Calculated properties

RPBE ΔSCF on r2SCAN+rVV10 geometries predicts that a surface W atom (bonded to 10 W, and to Cl and Ti of the adsorbate; 0.1 Å above the adsorbate-free surface's top heavy atom; one of 2 alike) beside the adsorbed product of the step TiCl2* → TiCl* + Cl* (earlier: TiCl4 dissociates at its bond to Cl, then the fragment gives Cl to the face) on bare W(110) (coverage 0.88 per nm²) (remark: its lab check passed, but had no case like this; the product may have lower forms) has a core-level W 4f7/2 binding energy (from the Fermi level, calibrated to one measured line) of 31.30 eV and a core-level W 4f7/2 binding-energy shift (relative to the substrate's own line) of -0.09 eV.